At the DFT-r2SCAN level, GaMg₃(1 1 1) (Pm3̄m) (film 5.0 angstroms in thickness) shows a specific surface energy of 0.63 J/m². At the DFT-PBEsol level, the (100) surface of Mg2Ag2In (P4/mbm) (7.5 Å film) shows a specific surface energy of 0.95 J/m². According to DFT-HSE06, BiAlSr₂O₆(1 0 0) (I4/m) (film 11.1 angstroms in thickness) has a specific surface energy of 1.16 J/m². According to DFT-r2SCAN, ordered Sr₀.₅Ca₀.₅Si₂(1 0 0) (I4̄m2) (film 10.8 angstroms in thickness) has a specific surface energy of 0.85 J/m². At the DFT-r2SCAN level, the (100) surface of Ru2CuAl6 (C2/m) (8.4 Å film) shows a specific surface energy of 1.68 J/m². At the PBEsol+U+D3 level, the (100) surface of RbCuO2 (C2/c) (12.7 Å film) (remark: doubtful: it includes the strain energy of another functional's geometry) shows a specific surface energy of 0.66 J/m². According to r²SCAN-L, InPt₅(0 1 0) (C2/m) (film 8.5 angstroms in thickness) (remark: doubtful: it includes the strain energy of another functional's geometry) has a specific surface energy of 1.79 J/m². At the DFT-PBEsol level, Al₃Rh(112̄0) (P6₃/mmc) (film 6.4 angstroms in thickness) shows a specific surface energy of 1.41 J/m². According to rev-vdW-DF2, W₂Ti(1 0 0) (I4/mmm) (film 11.0 angstroms in thickness) (remark: doubtful: it includes the strain energy of another functional's geometry) has a specific surface energy of 3.44 J/m². According to DFT-r2SCAN, Al₃Ga₂PdMg₃(101̄0) (P6̄2m) (film 11.9 angstroms in thickness) has a specific surface energy of 1.04 J/m². According to BLYP, the (100) surface of Sc2AlSi2 (P4/mbm) (19.6 Å film) (remark: doubtful: it includes the strain energy of another functional's geometry) has a specific surface energy of 1.07 J/m². According to DFT-PBEsol, vanadium monoxide(1 0 0) (P4/nmm) (film 12.6 angstroms in thickness) has a specific surface energy of 0.92 J/m².